Calculated properties

When the reaction O-H* + LaCp3 → O-La(C5H5)2* + CpH (LaCp3 = tris(cyclopentadienyl)lanthanum) at a full inhibitor layer of aniline (bound by aniline + OH* → C6H6N* + H2O; 4.2 per nm²) on a-HfO2 (6.7 OH/nm²) (A = 1.19 nm², P = 10 Pa) is calculated with transition-state theory on ωB97M-V//r2SCAN+rVV10 (remark: not checked against measurements; a surface atom is drawn up, over an unknown barrier; an unconfirmed saddle; one patch of a glass that a learned potential made; with estimated vibrations), the log10(net TOF / s⁻¹) at 150 °C, without competing reactions is -26.7, the log10(net TOF / s⁻¹) at 250 °C, without competing reactions is -22.0 and the log10(net TOF / s⁻¹) at 350 °C, without competing reactions is -18.8.
When dicobalt hexacarbonyl tert-butylacetylene adsorbed on a full inhibitor layer of butanethiol (bound by BuSH → C4H9S* + ½ H2; 5.7 per nm²) on clean Ru(0001) (1.57 nm² of surface per supercell) is calculated with r2SCAN+rVV10 (remark: not checked against measurements), the molecular E_ads, negative for exothermic adsorption is -0.67 eV.
When the reaction HfCp(OMe)3 → Hf(C5H5)(OMe)2* + OMe* (HfCp(OMe)3 = (cyclopentadienyl)trimethoxohafnium) at a full inhibitor layer of acetic acid (bound by AcOH → C2H3O2* + ½ H2; 6.7 per nm²) on clean Cu(111) (1.48 nm² of surface per supercell) is calculated with r2SCAN+rVV10 (remark: an unconfirmed saddle; the inhibitors move aside, over an unknown barrier), the atoms-in-molecules (AIM) charge of the reacting Cu atom at the transition state is 0.29 e, the atoms-in-molecules (AIM) charge of the reacting Hf atom at the transition state is 2.59 e and the atoms-in-molecules (AIM) charge of the reacting O atom at the transition state is -1.14 e.
When the reaction O-H* + MoO2Cl2 → O-MoO2Cl* + HCl at a full inhibitor layer of (dimethylamino)dimethyl(3,3,3-trifluoropropyl)silane (bound by SiMe2(C2H4CF3)(NMe2) + H* → SiC5H10F3* + C2H7N; 2.1 per nm²), less one molecule per cell, on amorphous SiO2 with 4.1 OH per nm² (1.45 nm² cell) is calculated with ωB97M-V//r2SCAN+rVV10 (remark: not checked against measurements; one patch of a glass that a learned potential made; the slab has a lower form), the E_TS − E(separated reactants) is 0.16 eV, the activation energy E_a referenced to the adsorbed state is 0.95 eV, the reaction energy to the adsorbed products, relative to the separated reactants is -0.21 eV and the overall reaction energy, separated reactants to separated products is -0.18 eV.
When Mo(CO)6 adsorbed on a full inhibitor layer of benzenethiol (bound by PhSH → C6H5S* + ½ H2; 2.8 per nm²), less one molecule per cell, on pristine TiN(100) (1.78 nm² of surface per supercell) is calculated with r2SCAN+rVV10 (remark: its electronic state is in doubt), the minimum O(molecule)–Ti(surface) distance is 2.32 Å, the height of the precursor's Mo relative to the undisturbed layer's topmost non-H atom is 2.0 Å and the net Bader charge on the adsorbed molecule is -0.09 e.